{"formula": "Cu2GeHfO4", "sg": "P-3m1", "xc": "DFT (PBE)", "theoretical density [g cm⁻³]": 6.579, "average nearest-neighbor distance ⟨dNN⟩ [angstrom]": 1.922, "lattice constant a [angstrom]": 3.389, "c lattice constant [angstrom]": 11.22, "average Ge-site bond length (6 nearest neighbors) [angstrom]": 2.228}